DFT results

Task: estimate the HSE06 + SOC result for the InxAl1−xAs (x = 0.8125)/In0.6875Ga0.3125As0.5P0.5 heterojunction (substrate: InP(001)).
Answer: electron barrier from the first layer into the second 0.0397 eV, hole barrier from the first layer into the second 0.155 eV, calculated first layer's gap 0.751 eV and calculated second layer's gap 0.945 eV

Q: What does r2SCAN+rVV10 with HSE06 band edges give for CaZnF4 (001) [I41/a] grown on AlGa3N4 (010) [Cm] [wurtzite (11-20)]?
A: The valence offset (film less substrate) is -3.34 eV and the conduction offset (film less substrate) is 0.749 eV.

Task: estimate the r2SCAN+rVV10 result for I4/mmm Ba2ZnN2(110) on I-42d CuGaSe2(101).
Answer: work of separation 1.40 J/m², shortest distance across 1.90 Å and interface dipole -3.01 eV

Task: estimate the r2SCAN+rVV10 result for Zn (0001) [P63/mmc] on a CdTe (110) [F-43m] substrate (remark: this method failed a lab check: work of separation).
Answer: work of separation 0.360 J/m²